TASK gives an N dangling bond (backed by two Si and one Al) near the interface of Si3N4 on the polar faces of Al0.25Ga0.75N (1.1 Å into the amorphous Si3N4 from interface 1, the metal face, (0001), of Al0.25Ga0.75N against Si3N4) (remark: one site in one model; shallow levels aren't counted; the carrier is trapped on other atoms nearby) a most stable defect charge state with the Fermi energy at the valence-band maximum of Al0.25Ga0.75N of 0.00 e and an equilibrium charge state with E_F at the conduction band edge of Al0.25Ga0.75N of -1 e.